- Si0.5Ge0.5(100)-(2×1), with one H on each dimer atom versus amorphous HfO2 with 6.7 OH per nm², initial uptake of tetrakis(dimethylamido)hafnium after the inhibitor (dimethylamino)trimethylsilane (100 Pa; a full layer wherever it stays), partial pressure of the precursor: 10 Pa: transition-state theory on rev-vdW-DF2//r²SCAN+rVV10 (no better than guessing on published processes) (remark: this method missed its lab check on sticking probabilities; first steps on ideal surfaces, not a film's selectivity; one patch of a glass that a learned potential made; the limits are for a further step that takes 1 s or no time; this approach missed its lab check on selectivity; uptake on H-terminated SiGe may be too low; uptake on HfO2 is rough) lower limit of log10 of the uptake rate on H-terminated SiGe over that on HfO2 (150 °C) 4.3, lower limit of log10 of the uptake rate on H-terminated SiGe over that on HfO2 (250 °C) 4.4, upper limit of log10 of the uptake rate on H-terminated SiGe over that on HfO2 (150 °C) 17.2, upper limit of log10 of the uptake rate on H-terminated SiGe over that on HfO2 (250 °C) 14.7